| Crystal | Theory | Remark | Result |
|---|---|---|---|
| orthorhombic Zr$_2$Se(100)/α-SrBr$_2$(110) junction | r2SCAN+rVV10 | this method failed a lab check: work of separation | work of interfacial separation 0.639 J/m² |
| BaTiO3/K0.5Ag0.5Nb0.25Sb0.75O3 on BaTiO3(001) | a dielectric-dependent hybrid + spin-orbit coupling | - | valence-band offset (BaTiO$_3$ minus K$_{0.5}$Ag$_{0.5}$Nb$_{0.25}$Sb$_{0.75}$O$_3$) 0.162 eV; theoretical band gap E$_g$ of BaTiO$_3$ 3.19 eV; theoretical band gap E$_g$ of K$_{0.5}$Ag$_{0.5}$Nb$_{0.25}$Sb$_{0.75}$O$_3$ 2.70 eV |
| cubic V$_3$Sn(100)/cubic SrPd$_2$(100) junction | r2SCAN+rVV10 | - | work of interfacial separation 2.89 J/m²; shortest interfacial contact distance 2.42 Å; ΔΦ (V$_3$Sn relative to SrPd$_2$) -0.136 eV |
| cubic NaBr(110)/orthorhombic RbO(001) junction | r2SCAN+rVV10 | - | work of interfacial separation 0.206 J/m²; shortest interfacial contact distance 3.66 Å; interfacial dipole energy 0.702 eV |